Computed values

monoclinic HfO$_2$($\bar{1}$11) after fluorination to a coverage of 18.3 F/nm², one impact of a neutral 5 eV H atom, incident along the normal, aimed at a point 0.1 Å from the highest Hf atom, on a line that passes 0.54 Å from F 1.8 Å above the top and 0.10 Å from Hf at the top, slab at 0 K
functional: r²SCAN molecular dynamics
remark: one trajectory, not a mean
largest depth attained by H along the inward normal from the uppermost host atom (negative above it): -1.38 Å
minimum projectile–F distance along the trajectory: 0.77 Å
minimum projectile–Hf distance along the trajectory: 1.98 Å
minimum projectile–O distance along the trajectory: 1.53 Å

bare Ru(0001), one impact of a neutral 5 eV H atom, incident along the normal, aimed at a point 0.1 Å from the highest Ru atom, on a line that passes 0.10 Å from Ru at the top and 1.48 Å from Ru 2.0 Å below the top, slab at 0 K
functional: r²SCAN molecular dynamics
remark: one trajectory, not a mean; leaves out the loss to the electrons, which may be larger
largest depth attained by H along the inward normal from the uppermost host atom (negative above it): -1.01 Å
minimum projectile–Ru distance along the trajectory: 1.01 Å
highest recoil energy among the slab's ruthenium atoms: 0.23 eV